Calculated properties

* IrLi<sub>2</sub> (space group P6/mmm): DFT (PBEsol) shear modulus of elasticity 41 GPa, Young's modulus 106 GPa
* Ti3Ir2PtBe6 (space group Immm): r2SCAN meta-GGA shear modulus of elasticity 92 GPa, Young's modulus 238 GPa
* CuPN<sub>2</sub> (space group I-42d): r²SCAN+rVV10 shear modulus of elasticity 108 GPa, Young's modulus 280 GPa
* SnMnGeO<sub>6</sub> (space group Pna2<sub>1</sub>): r²SCAN+U shear modulus of elasticity 121 GPa, Young's modulus 309 GPa
* AlWSiON3 (space group P3m1): r2SCAN meta-GGA shear modulus of elasticity 52 GPa, Young's modulus 133 GPa
* Tc<sub>2</sub>CrC<sub>2</sub> (space group P6<sub>3</sub>/mmc): DFT (PBEsol) shear modulus of elasticity 234 GPa, Young's modulus 579 GPa
* CoMnAs (space group F-43m): r2SCAN meta-GGA shear modulus of elasticity 66 GPa, Young's modulus 167 GPa
* PdKCsC<sub>2</sub> (space group P4<sub>1</sub>2<sub>1</sub>2): r2SCAN meta-GGA shear modulus of elasticity 13 GPa, Young's modulus 34 GPa
* BeSiSe<sub>3</sub> (space group Cm): r2SCAN meta-GGA shear modulus of elasticity 29 GPa, Young's modulus 71 GPa
* CdAlSiAs3 (space group P31): r2SCAN meta-GGA shear modulus of elasticity 37 GPa, Young's modulus 94 GPa
* half-Heusler AgMgAs: DFT (PBEsol) shear modulus of elasticity 26 GPa, Young's modulus 69 GPa
* potassium aurate (space group Cmce): r2SCAN meta-GGA shear modulus of elasticity 23 GPa, Young's modulus 60 GPa
* Pt<sub>5</sub>Ge<sub>2</sub> (space group C2/c): r2SCAN meta-GGA shear modulus of elasticity 55 GPa, Young's modulus 150 GPa
* SnBi6Sb2Se (space group C2): r²SCAN+rVV10 shear modulus of elasticity 17 GPa, Young's modulus 46 GPa
* CuPd<sub>4</sub>H<sub>2</sub> (space group Immm): r2SCAN meta-GGA shear modulus of elasticity 38 GPa, Young's modulus 106 GPa
* NiThSi (space group P6<sub>3</sub>/mmc): r2SCAN meta-GGA shear modulus of elasticity 43 GPa, Young's modulus 115 GPa
* nickel orthosilicate spinel: r²SCAN+U+rVV10 shear modulus of elasticity 111 GPa, Young's modulus 287 GPa [expt.: shear modulus = 106 GPa (spinel, single crystal, 298 K)]
* Bi<sub>3</sub>Tl (space group Im-3m): r²SCAN+rVV10 shear modulus of elasticity 16 GPa, Young's modulus 44 GPa
* NaRb<sub>2</sub>SbSe<sub>2</sub>S<sub>2</sub> (space group Fmm2): r²SCAN+rVV10 shear modulus of elasticity 9 GPa, Young's modulus 23 GPa
* GaCdAsS (space group Pca2<sub>1</sub>): r²SCAN+rVV10 shear modulus of elasticity 29 GPa, Young's modulus 76 GPa
* VKCl<sub>6</sub> (space group C2/c): r²SCAN+rVV10 shear modulus of elasticity 10 GPa, Young's modulus 25 GPa
* MgAg<sub>2</sub>GeO<sub>4</sub> (space group I-4): r2SCAN meta-GGA shear modulus of elasticity 12 GPa, Young's modulus 35 GPa
* Sr2IrO4 (space group I41/acd): r2SCAN meta-GGA shear modulus of elasticity 52 GPa, Young's modulus 139 GPa
* CrMg<sub>4</sub>S<sub>5</sub> (space group Cc): r2SCAN meta-GGA shear modulus of elasticity 56 GPa, Young's modulus 136 GPa